DFT results

SG4 gives LaAg2Cd2 (I4/mmm) (on the lattice of LaAg2Sn2) a near-Fermi-level density of states (DOS, window half-width ≈ 0.2 eV) of 0.739 states/eV per atom. r²SCAN gives Ru5Mo3 (P4/mmm) (remark: doubtful) a near-Fermi-level density of states (DOS, window half-width ≈ 0.2 eV) of 0.869 states/eV per atom. LDA gives rhombohedral Ag3Cu3Sn2 (#160) a near-Fermi-level density of states (DOS, window half-width ≈ 0.2 eV) of 0.224 states/eV per atom. vdW-DF2 gives tetragonal Tl2VCl5Br (#107) a near-Fermi-level density of states (DOS, window half-width ≈ 0.2 eV) of 0.661 states/eV per atom, a spin polarisation near the Fermi level of 100 % and a largest local spin magnetic moment μ_spin of 1.065 μ_B.